Simulation summary

r2SCAN meta-GGA predicts that SrGa4O7 [#15] has a net moment of 0.0 μB per atom. r2SCAN meta-GGA gives Ta3Pt4C [#11] a net moment of 0.0 μB per atom. r2SCAN meta-GGA gives W7Ge3 [P4/mmm] a net moment of 0.0 μB per atom. r2SCAN meta-GGA predicts that Ba3Cu2Ga [#156] has a net moment of 0.0 μB per atom. r2SCAN+rVV10 gives AgHg4SbTe3 [P-43m] a net moment of 0.0 μB per atom. r2SCAN meta-GGA gives MnCoGe2 [#11] a net moment of 0.0 μB per atom. r2SCAN meta-GGA predicts that Ti2Co3RhIn2 [#132] has a net moment of 0.1 μB per atom. r2SCAN+rVV10 gives SiO2 [C2] a net moment of 0.0 μB per atom. r2SCAN+U predicts that Ti2V2O7 [#12] has a net moment of 0.0 μB per atom. r2SCAN meta-GGA gives FeCoPd2As2 [#115] (remark: the magnetic order is undecided) a net moment of 0.0 μB per atom. r2SCAN meta-GGA gives TaV2In [#225] a net moment of 0.0 μB per atom. r2SCAN meta-GGA gives TiSnSi [#6] a net moment of 0.0 μB per atom. r2SCAN+U predicts that ScTi3O6 [#15] has a net moment of 0.0 μB per atom. r2SCAN+U predicts that BaNiInO4 [#2] (remark: the magnetic order is undecided) has a net moment of 0.1 μB per atom. r2SCAN meta-GGA gives Li2Rh2Zn2B [#139] a net moment of 0.0 μB per atom. r2SCAN+U gives Fe7Mo3O18 [Cmmm] a net moment of 0.1 μB per atom. r2SCAN+U predicts that LiBeTiF7 [#146] has a net moment of 0.0 μB per atom. r2SCAN meta-GGA predicts that TiMo4Co3 [#166] has a net moment of 0.8 μB per atom. r2SCAN meta-GGA gives Mo3Al4B2 [P2/c] (remark: the magnetic order is undecided) a net moment of 0.0 μB per atom. r2SCAN meta-GGA gives Ca3LaGaSb4 [#9] a net moment of 0.0 μB per atom. r2SCAN meta-GGA predicts that Co5Ir2Ga [#38] has a net moment of 1.4 μB per atom. r2SCAN meta-GGA gives Fe4Al5 [#139] a net moment of 0.9 μB per atom. r2SCAN meta-GGA predicts that AgCO2F2 [#14] has a net moment of 0.0 μB per atom. r2SCAN+rVV10 predicts that Pd3Hg5Te [#115] has a net moment of 0.0 μB per atom. r2SCANh predicts that CsBi2CuS4 [#36] has a net moment of 0.0 μB per atom. r2SCAN meta-GGA gives In2Sn3Si2 [#1] (remark: the magnetic order is undecided) a net moment of 0.0 μB per atom. r2SCAN+rVV10 predicts that MgPNS2 [#19] has a net moment of 0.0 μB per atom. r2SCAN+U+rVV10 predicts that CdMn2UO6 [P1] has a net moment of 0.0 μB per atom. r2SCAN meta-GGA gives MgPtSn2 [#63] a net moment of 0.0 μB per atom. r2SCAN meta-GGA predicts that UTi [#191] has a net moment of 0.1 μB per atom. r2SCAN meta-GGA gives NbGe [#198] a net moment of 0.0 μB per atom. r2SCAN+U gives CuNi2CrO6 [#1] (remark: the magnetic order is undecided) a net moment of 0.2 μB per atom.